Simulation summary

- PbSnSi6 (space group R3m): PBE Hill shear modulus 43.02 GPa, Hill Young's modulus E_H 105.9 GPa, single-crystal elastic constant C11 130.2 GPa, single-crystal elastic constant C12 38.56 GPa, single-crystal elastic constant C13 30.51 GPa, single-crystal elastic constant C33 129.7 GPa
- PbGeSi2O8 (space group C2): SevenNet-0 (machine-learned potential) Hill shear modulus 15.74 GPa, Hill Young's modulus E_H 34.09 GPa, ν_VRH 0.083, longitudinal sound speed in the polycrystalline material 2.945 km s⁻¹, speed of sound (shear waves, polycrystal) 1.986 km s⁻¹, elastic Debye temperature θ_D 255.6 K
- FeCoO3 (space group R-3): PET-OMat-S (machine-learned potential) Hill shear modulus 99.38 GPa, Hill Young's modulus E_H 254.0 GPa, single-crystal elastic constant C11 326.7 GPa, single-crystal elastic constant C12 136.5 GPa, single-crystal elastic constant C13 126.5 GPa, single-crystal elastic constant C33 289.1 GPa
- CdLaGe (space group P-6m2): PET-OMat-S (machine-learned potential) Hill shear modulus 36.70 GPa, Hill Young's modulus E_H 90.53 GPa, single-crystal elastic constant C11 117.6 GPa, single-crystal elastic constant C12 48.96 GPa, single-crystal elastic constant C13 28.60 GPa, single-crystal elastic constant C33 78.50 GPa